Computed values

| crystal | space group | system | functional | remark | net magnetic moment μ [Bohr magnetons per atom] |
|---|---|---|---|---|---|
| CaNi2F6 | C2/m | - | PBEsol | - | 0.44 |
| Ni6AlCu | C2/m | - | r2SCAN+rVV10 | - | 0.37 |
| PVS4 | C2/m, #12 | - | r2SCAN+D3(BJ) | - | 0.33 |
| Ni2CoFe3Ge3 | Amm2, #38 | - | HSE12 | - | 1.09 |
| CuBa2Ge2O7(100) | P-421m, #113 | 12.7 Å slab | SOGGA | - | 0.08 |
| GaAl3Pt2Rh4Ir2Mn4 | Fmm2, #42 | - | N12 | - | 1.11 |
| manganese sulfate | Cmcm, #63 | - | r2SCAN | - | 0.83 |
| FeWMnB2 | Cmmm, #65 | - | PBEsol | - | 0.41 |
| NiCo7 | Immm, #71 | - | r2SCAN | - | 1.71 |
| AlCoAg2S4 | C2, #5 | - | PBEsol | - | 0.35 |
| Cu5Ni(11-20) | P-3m1, #164 | 3.8 Å slab | PBEsol | - | 0.08 |
| copper niobate(100) | P-1, #2 | 10.9 Å slab | HSE06 | not the ground state | 0.11 |
| ZrMnPt2 | I-4m2 | - | r2SCAN | - | 0.95 |
| MnFe2CoNi6 | P21/m | - | r2SCAN | - | 1.55 |
| CuPtPd5Co4Fe | Pm, #6 | - | PBEsol | - | 1.05 |
| AlCo3(11-20) | P-6m2, #187 | 7.7 Å slab | WC | - | 1.03 |
| CrAg2Cs2Te4 | C2/m, #12 | - | HSE12s | - | 0.28 |
| uranium oxyselenide(100) | P4/nmm, #129 | 5.7 Å slab | PBEsol | - | 0.67 |
| VZr2Te6 | C2/m, #12 | - | r2SCAN+D3(BJ) | - | 0.19 |
| copper metasilicate | Pmma, #51 | - | r2SCAN+D3(BJ) | not the ground state | 0.20 |
| MnTiS4 | P2/m, #10 | - | PBEsol+SOC | - | 0.49 |
| Ga3CuGd(100) | I4mm, #107 | 4.1 Å slab | HSE12 | - | 1.43 |
| GaNiTlF6(11-20) | P312, #149 | 10.4 Å slab | SOGGA | - | 0.22 |
| GdNaSe2(11-20) | R-3m, #166 | 4.1 Å slab | HSEsol | - | 1.75 |
| AuTi | - | thin (100)-oriented layer, ca. 14 Å thick, outermost gold exchanged for silver | HSE06 | - | 0.71 |
| cobalt | - | thin (0001)-oriented layer, ca. 10 Å thick, outermost cobalt exchanged for iridium | HSE06 | - | 1.20 |
| iron(II) fluoride | - | thin (001)-oriented layer, ca. 10 Å thick, outermost fluorine exchanged for bromine | PBEsol | - | 1.33 |
| Rh8Ru | - | thin (100)-oriented layer, thickness ≈ 8 Å, indexed as {110} in the underlying cubic cell, Co substituted for the outermost Rh | PBEsol | - | 0.77 |
| Ti3Au4 | I4/mmm | - | HSE06 | - | 0.08 |
| Co4NbTa | Cmc21, #36 | - | PBEsol | doubtful | 0.09 |
| Ru2EuAs2(101) | I4/mmm, #139 | 7.7 Å slab | HSE06 | - | 1.57 |
| Ni4Cu3 | I4/mmm | - | HSE12s | - | 0.55 |